Computed values

| Crystal | Space group | Theory | Cell volume per atom [Å³ per atom] |
|---|---|---|---|
| HfRh2S6 | No. 162 | r2SCAN+D4 | 18.7 |